Computed values

formula; case; theory; remark; O 1s binding energy shift in the initial-state approximation, relative to the O mean in the pristine film [eV]; initial-state O 1s core-level binding energy shift relative to the same atom in the defect-free structure [eV]
low-density amorphous InGaZnO₄ (5.53 g/cm³); "O atom (bonded to 4 In; 2.92 Å from the defect) at an O vacancy holding two H (charge 0; as two H on metals; the missing O was bonded to 2 In and 1 Zn; nearest metals In at 2.0 Å, Zn at 2.1 Å, In at 2.1 Å, Zn at 3.6 Å and Zn at 3.6 Å)"; r²SCAN; "not checked against measurements; a learned potential made the glass; with the core hole its sign may differ"; -0.07; 0.02